bcc Au
functional: AM05
mean Fermi velocity: 14.25 10⁵ m/s
elastic constant C11: 155.2 GPa
elastic constant C12: 156.9 GPa
elastic constant C44: 75.73 GPa

VNbCB [R3m], +2% uniaxial strain along [0001]
functional: r2SCAN+rVV10
volume: 10.6 Å³/atom

AgCuSn intermetallic [I4/mmm]
functional: PET-MAD-S 1.6 (machine-learned potential)
formation energy: 0.09 eV/atom

strontium aluminum tantalum oxide Sr<sub>2</sub>AlTaO<sub>6</sub> [C2/m], +1.5% uniaxial strain along [010]
functional: PBEsol
energy relative to the unstrained cell: 2.181 meV/atom
uniaxial stress, positive in tension: 4.131 GPa

BiSbSe<sub>3</sub> [Pnma], -1% uniaxial strain along [010]
functional: PBE+D3(BJ)
lattice constant a: 11.61 Å
lattice constant b: 4.012 Å
lattice constant c: 11.50 Å
density: 7.040 g/cm³
mean distance to the nearest neighbour: 2.739 Å
shortest distance from Sb to its first shell of neighbours: 2.648 Å

orthorhombic tridymite (SiO<sub>2</sub>) [C222<sub>1</sub>], +0.8% uniaxial strain along [100]
functional: non-SCC DFTB (tight binding)
lowest optical phonon at the zone centre (negative if imaginary): 54.92 cm⁻¹

manganese aluminum oxide MnAl<sub>3</sub>O<sub>6</sub> [R3]
functional: PBE
net magnetic moment: 0.40 μB/atom

ScInN2 [R-3m]
functional: LDA
bulk modulus: 210 GPa

cadmium nickel oxide CdNi<sub>3</sub>O<sub>4</sub> [Pm-3m]
functional: PBE
remark: doubtful
net magnetic moment: 0.74 μB/atom

cadmium oxide CdO [P4<sub>2</sub>/mnm]
functional: HSE06@PBE
theoretical smallest direct gap: 0.991 eV
measured: CdO (rock salt, Fm-3m): smallest direct gap 2.3 eV

GeS, sheet, +2% biaxial strain in its plane
functional: PBE
lowest optical phonon at the zone centre (negative if imaginary): 89.65 cm⁻¹

GaAl6Sb7 [I-4m2], +1% biaxial strain in the (001) plane
functional: PBEsol
mean electron effective mass: 0.14 m_e

LaLuAl2O6 [I-42m]
functional: HSE06@PBE
theoretical band gap: 5.64 eV

lead germanide Pb<sub>3</sub>Ge<sub>2</sub> [R-3m]
functional: LDA
volume: 25.0 Å³/atom

zirconium cadmium tin carbide Zr<sub>4</sub>CdSnC<sub>2</sub> [P-6m2]
functional: SevenNet-l3i5 (machine-learned potential)
remark: without LO-TO splitting
highest zone-center phonon frequency: 504 cm-1

InGeSbTe<sub>4</sub> [I-4m2]
functional: r²SCAN
density of states within about 0.2 eV of the Fermi level: 0.311 states/eV per atom